{"formula": "ZrTiMnIr", "sg": "F-43m", "xc": "r²SCAN", "calculated Eg^SOC [eV]": 0.00}
{"formula": "ScAmSb", "sg": "P4/nmm", "xc": "r²SCAN+rVV10", "number of electrons in occupied 6d states per Am atom": 2.0, "number of electrons in occupied 5f states per Am atom": 6.8, "centroid of the occupied Am 5f PDOS (EF = 0) [eV]": -0.73, "number of electrons in occupied 3d states per Sc atom": 1.9, "centroid of the occupied Sc 3d PDOS (EF = 0) [eV]": -1.82, "number of electrons in occupied 5s states per Sb atom": 1.4}
{"formula": "KNaLaTaO5", "sg": "P4/nmm", "xc": "r²SCAN shifted to the HSE06 gap", "refractive index perpendicular to the c axis at 589 nm": 1.87, "n (E ∥ c, λ = 589 nm)": 1.86}
{"formula": "CoHfF6", "sg": "R-3", "xc": "HSE06", "calculated VBM–CBM gap [eV]": 5.2}
{"formula": "Mo2W3Nb2", "sg": "R-3m", "xc": "r²SCAN", "CIELAB lightness L*": 80, "CIELAB a*": 2, "yellowness (b*)": 2, "CIE 1976 a,b chroma": 2}
{"formula": "Cd4HgF10", "sg": "R-3m", "xc": "r²SCAN", "ΔE_hull [meV per atom]": 2, "E_coh [eV atom⁻¹]": 3.22, "theoretical density [g/cm3]": 7.01, "formation energy per atom including spin-orbit coupling [eV atom⁻¹]": -2.310}
{"formula": "ScInGe", "sg": "Cmcm", "xc": "r²SCAN", "mean Bader atomic volume of scandium [Å^3]": 12.5, "mean Bader atomic volume of indium [Å^3]": 22.8, "mean Bader atomic volume of germanium [Å^3]": 27.1}
{"formula": "Mo2TiGe6", "sg": "C222", "xc": "r²SCAN", "interband part of Im ε(ω) at a photon energy of 0.5 eV": 48, "interband part of Im ε(ω) at a photon energy of 0.75 eV": 35, "interband part of Im ε(ω) at a photon energy of 1 eV": 19, "interband part of Im ε(ω) at a photon energy of 1.25 eV": 24, "interband part of Im ε(ω) at a photon energy of 1.5 eV": 30, "interband part of Im ε(ω) at a photon energy of 2 eV": 30}
{"formula": "CaSr2GeN", "sg": "P4/mmm", "xc": "r²SCAN+rVV10", "G [GPa]": 36.5, "Young's modulus [GPa]": 88.8, "ν": 0.22, "theoretical density [g/cm3]": 3.97, "bulk modulus (K) [GPa]": 52.0, "universal elastic anisotropy index": 0.11}
{"formula": "Au12Ba", "sg": "I4/mmm", "xc": "r²SCAN", "σ_abs/V for a small spherical nanoparticle in water at λ = 400–700 nm [μm²/μm³]": 27, "σ_abs/V for a small spherical nanoparticle in water at λ = 700–1350 nm [μm²/μm³]": 4.0}
{"formula": "RbN2H6Cl", "sg": "Ibam", "xc": "r²SCAN+rVV10", "rubidium electric field gradient (Vzz) [×10²¹ V/m²]": -3.47, "asymmetry parameter η of the Rb EFG tensor": 0.02, "modulus of the rubidium nuclear quadrupole coupling e²Qq/h [MHz]": 11.2, "highest Rb NQR frequency [MHz]": 5.61, "nitrogen electric field gradient (Vzz) [×10²¹ V/m²]": -7.47, "asymmetry parameter η of the N EFG tensor": 0.01}
{"formula": "GdPdSbO6", "sg": "P312", "xc": "r²SCAN shifted to the HSE06 gap", "static refractive index n(0)": 2.19, "electronic part of the relative permittivity (εel)": 4.81, "589 nm refractive index": 2.28, "birefringence Δn at long wavelengths": 0.141, "birefringence at a wavelength of 589 nm": 0.167, "V-number": 18}
{"formula": "Ga3ZnY4", "sg": "P4/mmm", "xc": "r²SCAN", "dNN(Y–Ga) [Å]": 3.08, "dNN(Y–Zn) [Å]": 3.08}
{"formula": "Ti3Ni4Zn2", "sg": "P-3m1", "xc": "r²SCAN", "zinc electric field gradient (Vzz) [×10²¹ V/m²]": -1.08, "asymmetry parameter η of the Zn EFG tensor": 0.00, "modulus of the zinc nuclear quadrupole coupling e²Qq/h [MHz]": 3.17, "highest Zn NQR frequency [MHz]": 0.951}
{"formula": "ZnAgCa", "sg": "Pnma", "xc": "r²SCAN", "zinc electric field gradient (Vzz) [×10²¹ V/m²]": 2.23, "asymmetry parameter η of the Zn EFG tensor": 0.30, "modulus of the zinc nuclear quadrupole coupling e²Qq/h [MHz]": 6.59, "highest Zn NQR frequency [MHz]": 1.94}
{"formula": "NaLiCuH3", "sg": "P21/m", "xc": "r²SCAN shifted to the HSE06 gap", "RI at 589 nm (vibration direction 28° from a)": 1.87, "n(589 nm) at 41° from c": 2.07, "n (E ∥ b, λ = 589 nm)": 2.29}